Calculations on Au₂BaCa₃Cl₂O₄ (space group Pm) with r2SCAN yield a mean atomic volume of 20.5 Å³ per atom. With LDA, we obtain for Li₄SSe₅Si₂ (space group Cm) a mean atomic volume of 21.3 Å³ per atom. With HSE06+D3, we obtain for WMoSSe3 (space group P21/m) a mean atomic volume of 19.6 Å³ per atom. Calculations on AlInN₅Sc₂Y (space group C2/m) with r2SCAN yield a mean atomic volume of 11.7 Å³ per atom. With r2SCAN, we obtain for LaPdAs (space group P63/mmc) a mean atomic volume of 22.4 Å³ per atom. With PBEsol, we obtain for Mg₆OSn₂ (space group P-3m1) a mean atomic volume of 19.0 Å³ per atom. Calculations on KSnBr₃ (potassium tin tribromide) (space group Cmcm) with PBEsol yield a mean atomic volume of 32.9 Å³ per atom. Calculations on CrHf₂N₃ (space group Immm) with MACE-MPA-0 (machine-learned potential) yield a mean atomic volume of 10.8 Å³ per atom. Calculations on CoCuPt2NiAl5 (space group Amm2) with PBEsol yield a mean atomic volume of 13.0 Å³ per atom. With PBEsol, we obtain for Pd₂Y₃ (space group P4/mbm) a mean atomic volume of 23.2 Å³ per atom. With r2SCAN, we obtain for B₃Co₆GeHf₃Si₂ (space group Fmm2) a mean atomic volume of 11.7 Å³ per atom. With r2SCAN, we obtain for Zr3Pd4P2As2 (space group I-42m) a mean atomic volume of 19.7 Å³ per atom.